Simulation summary

Within r2SCAN, boron arsenide (F-43m) (shear plane (111), shear direction [11-2], constant isotropic confining pressure 8 GPa, all other stresses relaxed, stress and strain zeroed after pressurization) is found to have a strain normal to the shear plane at 42% shear strain of 0.6 %, a strain normal to the shear plane at 45.5% shear strain of 0.5 %, a strain normal to the shear plane at 49% shear strain of 0.4 %, a strain normal to the shear plane at 52.5% shear strain of 0.3 % and a strain normal to the shear plane at 56% shear strain of 0.1 %.
Within r2SCAN, CdTe (F-43m) (in biaxial tension in (100), equal strains in the plane, free along its normal) is found to have an out-of-plane strain at 12% biaxial strain of -18.6 %, an out-of-plane strain at 14% biaxial strain of -21.8 %, an out-of-plane strain at 16% biaxial strain of -24.8 % and an out-of-plane strain at 18% biaxial strain of -27.3 %.
Within r2SCAN, ZnSe (F-43m) (in shear on (111) along [11-2], other stresses relaxed) is found to have a strain normal to the shear plane at 21% shear strain of -0.3 %, a strain normal to the shear plane at 24.5% shear strain of -0.6 %, a strain normal to the shear plane at 28% shear strain of -1.0 %, a strain normal to the shear plane at 31.5% shear strain of -1.2 %, a strain normal to the shear plane at 35% shear strain of -1.6 % and a strain normal to the shear plane at 38.5% shear strain of -2.0 %.
Al₃Ir (P6₃/mmc) (Na₃As-type phase, under pure shear stress on (0001) along [-12-10]) was studied in r2SCAN (remark: past the first instability in r2SCAN), where its strain normal to the shear plane at 21% shear strain equals 0.2 %, its strain normal to the shear plane at 24.5% shear strain equals 0.6 %, its strain normal to the shear plane at 28% shear strain equals 0.8 %, its strain normal to the shear plane at 31.5% shear strain equals 1.0 % and its strain normal to the shear plane at 35% shear strain equals 1.0 %.